RPBE run on Sr5Zr3Si8 (strontium zirconium silicide) (C2) finished: calculated band gap = 0.0 eV
DFT-PBEsol run on ordered SnS1.5Se0.5 (Pmc2_1), ε_[010] = +2%, uniaxial finished: calculated band gap = 0.5 eV
PW91 run on Ta-Nb-Mo compound TaNbMo3 (Cm) finished: calculated band gap = 0.0 eV
DFT-PBEsol run on ZrSnSe2Te2, 2D sheet finished: calculated band gap = 0.0 eV